We ran LAK on Ti5C2N3 (space group C2/m) ((001) plane strained biaxially by +1%) and found that its DOS within ~0.2 eV of E_F is 0.336 states/eV per atom.